Simulation summary

Ca2Zn3 (space group Immm), Al substituting for Zn (site 1 of 2), 16.7% Al by r2SCAN -> density of electronic states g(E) within roughly 0.4 eV on either side of the Fermi level 0.455 states/eV per atom
ordered MgSe0.25Te0.75 (space group Amm2, orthorhombic) by EV93 -> average electron effective mass 0.25 mₑ
W2CoNi (space group C2/m, monoclinic) by PBEsol -> ΔH_f 0.3 eV atom⁻¹
(100)-oriented LaPd2SbP surface (space group P4/nmm, tetragonal), 8.9 Å slab by r²SCAN+SOC -> E_surf 0.9 J m-2
(110)-oriented L21 MnFe2Ge surface, 7.9 Å slab by PBEsol (remark: doubtful) -> E_surf 2.3 J m-2
(100)-oriented Cs2TlCl5 surface (space group I4mm, tetragonal), 7.7 Å slab by HSE06 -> average nearest-neighbor distance ⟨d_NN⟩ 2.795 Å, geometric slab thickness excluding atomic radii 7.110 Å, shortest interatomic distance 2.475 Å
ZrNb3N4 (space group P-6m2, hexagonal) by PBEsol -> incompressibility 320 GPa
ordered In2S1.5Se1.5 (space group Cm, monoclinic), neutral In vacancy defect (Vac_In) (site 4 of 4), vs. pure elements, 30 atoms/cell by r2SCAN -> defect formation enthalpy ΔH_f 3.9 eV
MnC2O6 (space group R-3, rhombohedral), nanosheet, layer number N = 1 by MS-B86bl -> electron affinity (EA) 5.6 eV
YPd6Ga4 (space group P-6m2, hexagonal), neutral antisite Y on the Pd sublattice (Y_Pd) (4-fold site), vs. pure elements, 33 atoms/cell by r²SCAN+SOC (remark: doubtful: it includes the strain energy of another functional's geometry) -> defect formation enthalpy ΔH_f 1.5 eV
Ba3CaTe4 (space group P2/c), neutral Ba vacancy (site 2 of 3), 32-atom cell by PBEsol (remark: doubtful: the moment doesn't fit the electron count, so bands are partly filled on this k-mesh) -> net spin magnetisation per cell 1.159 Bohr magnetons, largest on-site spin moment 0.127 Bohr magnetons
(100)-oriented Pu2Ni2Sn surface (space group P4/mbm, tetragonal), 7.0 Å slab by PBEsol (remark: not the ground state) -> E_surf 1.5 J m-2
molybdenum mononitride (space group P6_3/mmc, hexagonal) by HSE06 (remark: doubtful: the average over energy may be far from the value at the Fermi level itself, and can even change the other way) -> density of electronic states g(E) within roughly 0.4 eV on either side of the Fermi level 0.293 states/eV per atom
Ni3InSn2 (space group P6/mmm, hexagonal), neutral In vacancy defect (Vac_In), vs. pure elements, 36 atoms/cell by optB88-vdW (remark: doubtful: it includes the strain energy of another functional's geometry) -> defect formation enthalpy ΔH_f 2.1 eV
Ag2ZnIn (space group I4/mmm, tetragonal) by r2SCAN -> density of electronic states g(E) within roughly 0.2 eV on either side of the Fermi level 0.268 states/eV per atom, mean magnitude of the group velocity on the Fermi surface 11.60 10⁵ m/s
cubic Laves phase Mg2Th, neutral antisite Th on the Mg sublattice (Th_Mg), cell size N_atoms = 24 by PBEsol -> density of electronic states g(E) within roughly 0.4 eV on either side of the Fermi level 1.012 states/eV per atom
BiAlO3 (space group P4mm, tetragonal), Ge atom occupying a Bi lattice site (Ge_Bi), 1 out of 8 by PET-OMat-S (machine-learned potential) -> substitution energy 0.9 eV
Mg6Sn5Bi (space group C2/m, monoclinic), Zn atom occupying a Sn lattice site (Zn_Sn) (site 3 of 3), 1 out of 10 by LDA (remark: doubtful: it includes the strain energy of another functional's geometry) -> substitution energy 0.5 eV
(100)-oriented SrFeCoSi2 surface (space group I-4m2, tetragonal), 11.9 Å slab by PET-OMat-S (machine-learned potential) -> E_surf 1.5 J m-2
MgLa2Y (space group I-4m2) by PBEsol (remark: without LO-TO splitting) -> highest Γ-point phonon frequency 192 cm⁻¹
Al3In2GaSe6 (space group Cm) by PET-OMAD-S+D3(BJ) (machine-learned potential) -> average volume per atom 24 Å3/atom
(010)-oriented ScHf2NiCu2Al3 surface (space group Amm2, orthorhombic), 22.3 Å slab by r²SCAN+rVV10 (remark: doubtful: it includes the strain energy of another functional's geometry) -> E_surf 2.5 J m-2
Pd2AgSe4 (space group Fd-3m, cubic) by HSE03 -> density of electronic states g(E) within roughly 0.4 eV on either side of the Fermi level 0.449 states/eV per atom
(110)-oriented Au2AgAl surface (space group P4/mmm, tetragonal), 6.6 Å slab by SOGGA (remark: doubtful) -> density of electronic states g(E) within roughly 0.2 eV on either side of the Fermi level 0.285 states/eV per atom
ZrI2Cl (space group Amm2, orthorhombic) by HSE06+D3 -> calculated electronic band gap 1.1 eV
AcLaTl2Te4 (space group P2/m, monoclinic) by SevenNet-l3i5 (machine-learned potential) -> G_VRH 10.09 GPa, Young's modulus (Voigt–Reuss–Hill average) 26.81 GPa, highest phonon frequency at q = 0 for the cell used in the calculation 110.7 cm⁻¹, VRH Poisson's ratio 0.329, polycrystalline longitudinal elastic wave velocity v_l 2.441 km s⁻¹, transverse elastic wave velocity in the polycrystal 1.232 km s⁻¹
HfSn2S4Se2 (space group C2/m, monoclinic), nanosheet, number of layers: 2 by rVV10 -> calculated electronic band gap 0.4 eV
TiCoPdGa (space group I-4m2, tetragonal), neutral antisite Co on the Pd sublattice (Co_Pd), vs. pure elements, 32 atoms/cell by r²SCAN-L (remark: doubtful: it includes the strain energy of another functional's geometry) -> defect formation enthalpy ΔH_f 0.1 eV
Fr2ThI6 (space group P-3m1), (0001) surface, 13.7 Å film by r²SCAN+D3(BJ)-ATM -> electron affinity (EA) 2.6 eV
MgY2F8 (space group C2/m), (001) surface, 12.9 Å film by vdW-DF-cx -> calculated minimum vertical band gap 6.778 eV
Fe4CoAl2 (space group R-3m, rhombohedral), neutral antisite Al on the Fe sublattice (Al_Fe) (next to 4 Al, 3 Co and 7 Fe), cell size N_atoms = 28 by HSE06 -> density of electronic states g(E) within roughly 0.4 eV on either side of the Fermi level 0.313 states/eV per atom, spin polarization around the Fermi energy -28.54 %, net spin magnetisation per cell 44.35 Bohr magnetons, largest on-site spin moment 2.931 Bohr magnetons
(11-20)-oriented Ni2CuAl2 surface (space group P3m1, trigonal), 4.0 Å slab by PBEsol -> electron work function 4.6 eV